Computed values

Within detailed balance with unit sticking on rev-vdW-DF2, HN(CH3)2 adsorbed on the Mo (111) facet (remark: this method missed its lab check on binding energies) is found to have a log10 of the desorption rate constant in s⁻¹ at 200 °C of 3.2, a log10 of the desorption rate constant in s⁻¹ at 300 °C of 5.4 and a log10 of the desorption rate constant in s⁻¹ at 400 °C of 6.9.